Computed values

* Tl2AgAl3Si3O12 in P63: DD-RSH-CAM with spin-orbit coupling computed E_g 6.36 eV